- Hg2Cd2SSeTe2 (Cmm2, orthorhombic): PBEsol+D3(BJ) (remark: doubtful: it includes the strain energy of another functional's geometry) ΔH_mix relative to Cd4SSeTe2 (P-42m) and Hg4SSeTe2 (P-42m) 3.037 meV/atom
- Cd3HgSSeTe2 (Cm): PBE0 (remark: doubtful: it includes the strain energy of another functional's geometry) ΔH_mix relative to Cd4SSeTe2 (P-42m) and Hg4SSeTe2 (P-42m) 2.172 meV/atom